formula & symmetry & functional & formation enthalpy [eV atom⁻¹] \\
\hline
Cd4MgS5 & I-4m2 & SevenNet-l3i5 (machine-learned potential) & -0.80 \\
PbZn3TeSe2S & Pm & LDA & -0.49 \\